Simulation summary

sapphire (Al2O3), Co(i), most favourable atomic arrangement for each defect charge by DFT-r2SCAN (remark: the supercell may bias an open shell's anisotropy; not checked against measurements) => lowest principal value of the elastic dipole tensor for q = +2, E_F = E_VBM (positive = expansive) 9.5 eV, intermediate principal component of the defect elastic dipole in charge state +2, Fermi energy at the valence-band maximum, positive for a defect that expands the host 9.5 eV, largest principal value of the elastic dipole tensor in charge state +2 with the Fermi level at the VBM (positive for lattice expansion) 38.6 eV
rutile SnO2 [P42/mnm, #136], Zn(Sn), most favourable atomic arrangement for each defect charge by DFT-r2SCAN (remark: not checked against measurements) => lowest principal value of the elastic dipole tensor for q = -2, E_F = E_VBM (positive = expansive) 1.3 eV, intermediate principal component of the defect elastic dipole in charge state -2, Fermi energy at the valence-band maximum, positive for a defect that expands the host 1.6 eV, largest principal value of the elastic dipole tensor in charge state -2 with the Fermi level at the VBM (positive for lattice expansion) 5.3 eV
InGaZnO4 [P2/m], W on In's site next to a vacancy of Zn, with its cations ordered, in its lowest form at each charge by HSEsol (remark: the supercell may bias an open shell's anisotropy; not checked against measurements) => minimum principal component of the elastic dipole tensor for q = 0 (positive = expansive) -7.1 eV, middle principal value of the elastic dipole tensor P_ij at q = 0 (positive = expands the crystal) -5.8 eV, highest principal component of the elastic dipole tensor, P_max (charge state 0, positive for expansion of the host) -1.0 eV
baddeleyite-type HfO2, Na(i), in the lowest-lying minimum on its diffusion path by DFT-HSE06 (remark: a rival form or path lies close; not checked against measurements) => lowest principal value of the elastic dipole tensor for q = +1, E_F = E_VBM (positive = expansive) 3.1 eV, intermediate principal component of the defect elastic dipole in charge state +1, Fermi energy at the valence-band maximum, positive for a defect that expands the host 11.1 eV, largest principal value of the elastic dipole tensor in charge state +1 with the Fermi level at the VBM (positive for lattice expansion) 14.5 eV
4H-SiC [P63mc, #186], v(C)–v(C), most favourable atomic arrangement for each defect charge by DFT-r2SCAN (remark: not checked against measurements) => lowest principal value of the elastic dipole tensor for q = +1, E_F = E_VBM (positive = expansive) -22.6 eV, intermediate principal component of the defect elastic dipole in charge state +1, Fermi energy at the valence-band maximum, positive for a defect that expands the host -0.5 eV, largest principal value of the elastic dipole tensor in charge state +1 with the Fermi level at the VBM (positive for lattice expansion) 12.8 eV
beta-Ga2O3 [C2/m, #12], As(i), in the lowest-lying minimum on its diffusion path by DFT-PBEsol (remark: a rival form or path lies close; not checked against measurements) => lowest principal value of the elastic dipole tensor for q = +3, E_F = E_VBM (positive = expansive) 19.7 eV, intermediate principal component of the defect elastic dipole in charge state +3, Fermi energy at the valence-band maximum, positive for a defect that expands the host 21.4 eV, largest principal value of the elastic dipole tensor in charge state +3 with the Fermi level at the VBM (positive for lattice expansion) 23.0 eV
wurtzite GaN [P63mc], Sb on Ga's site, in its lowest form at each charge by DFT-r2SCAN (remark: not checked against measurements) => lowest principal value of the elastic dipole tensor for q = +2, E_F = E_VBM (positive = expansive) 5.6 eV, intermediate principal component of the defect elastic dipole in charge state +2, Fermi energy at the valence-band maximum, positive for a defect that expands the host 12.3 eV, largest principal value of the elastic dipole tensor in charge state +2 with the Fermi level at the VBM (positive for lattice expansion) 12.3 eV
Si, Al(Si)–Ni(i), most favourable atomic arrangement for each defect charge by DD-r2SCAN => minimum principal component of the elastic dipole tensor for q = 0 (positive = expansive) 2.4 eV, middle principal value of the elastic dipole tensor P_ij at q = 0 (positive = expands the crystal) 7.5 eV, highest principal component of the elastic dipole tensor, P_max (charge state 0, positive for expansion of the host) 10.6 eV
bixbyite In2O3 [Ia-3, #206], C(O), most favourable atomic arrangement for each defect charge by DD-r2SCAN (remark: not checked against measurements) => lowest principal value of the elastic dipole tensor for q = +2, E_F = E_VBM (positive = expansive) 7.4 eV, intermediate principal component of the defect elastic dipole in charge state +2, Fermi energy at the valence-band maximum, positive for a defect that expands the host 17.3 eV, largest principal value of the elastic dipole tensor in charge state +2 with the Fermi level at the VBM (positive for lattice expansion) 19.0 eV
m-ZrO2, Cr(Zr), most favourable atomic arrangement for each defect charge by DFT-r2SCAN (remark: the supercell may bias an open shell's anisotropy; not checked against measurements) => lowest principal value of the elastic dipole tensor for q = -1, E_F = E_VBM (positive = expansive) -10.7 eV, intermediate principal component of the defect elastic dipole in charge state -1, Fermi energy at the valence-band maximum, positive for a defect that expands the host -2.9 eV, largest principal value of the elastic dipole tensor in charge state -1 with the Fermi level at the VBM (positive for lattice expansion) 1.1 eV
diamond (C), Si(C)–v(C), most favourable atomic arrangement for each defect charge by DFT-HSE06 => lowest principal value of the elastic dipole tensor for q = -2, E_F = E_VBM (positive = expansive) -24.2 eV, intermediate principal component of the defect elastic dipole in charge state -2, Fermi energy at the valence-band maximum, positive for a defect that expands the host 25.9 eV, largest principal value of the elastic dipole tensor in charge state -2 with the Fermi level at the VBM (positive for lattice expansion) 25.9 eV
wurtzite AlN [P63mc], interstitial H next to interstitial H, in its lowest form at each charge by DD-r2SCAN (remark: the pair may not be bound; not checked against measurements) => lowest principal value of the elastic dipole tensor for q = +2, E_F = E_VBM (positive = expansive) 3.8 eV, intermediate principal component of the defect elastic dipole in charge state +2, Fermi energy at the valence-band maximum, positive for a defect that expands the host 6.9 eV, largest principal value of the elastic dipole tensor in charge state +2 with the Fermi level at the VBM (positive for lattice expansion) 23.5 eV
quartz (SiO2) [P3221, #154], B(Si)–H(i), most favourable atomic arrangement for each defect charge by DD-r2SCAN (remark: not checked against measurements) => minimum principal component of the elastic dipole tensor for q = 0 (positive = expansive) -3.5 eV, middle principal value of the elastic dipole tensor P_ij at q = 0 (positive = expands the crystal) -3.0 eV, highest principal component of the elastic dipole tensor, P_max (charge state 0, positive for expansion of the host) 2.9 eV